With r2SCAN+U, we obtain for F5 Na2 Ni1 in C2/c, monoclinic a rms displacement along one axis at 0 K (Na) of 0.067 Å, a rms displacement along one axis at 0 K (Ni) of 0.041 Å and a rms displacement along one axis at 0 K (F) of 0.068 Å.